{"formula": "C12H13ClO", "sg": "Cc", "xc": "r²SCAN+rVV10 shifted to the HSE06 gap", "energy at which direct absorption first reaches 1 per micrometre [eV]": 3.80, "calculated blueshift of the absorption onset from the bandgap [eV]": 0.00, "energy at which direct absorption first reaches 10 per micrometre [eV]": 3.85, "α_dir(589 nm) [per μm]": 0.00, "ideal PCE at 0.5 μm absorber thickness (direct transitions only) [%]": 0.2}
{"formula": "Fe2Rh", "sg": "#123", "xc": "DFT-r2SCAN", "ε″ (interband, 3 eV)": 20, "ε″ (interband, 5 eV)": 6.5}
{"formula": "Sr2ScPd4Ge3", "sg": "#115", "xc": "DFT-r2SCAN", "lightness in the CIE L*a*b* color space": 75, "CIE 1976 a* coordinate": 5, "yellowness (b*)": 1, "chroma (C*ab)": 5}
{"formula": "InSnAsSe", "sg": "P3m1", "xc": "r²SCAN+rVV10", "average partial charge on indium by Bader partitioning [e]": 0.81, "average partial charge on tin by Bader partitioning [e]": 0.50, "average partial charge on arsenic by Bader partitioning [e]": -0.53, "average partial charge on selenium by Bader partitioning [e]": -0.77}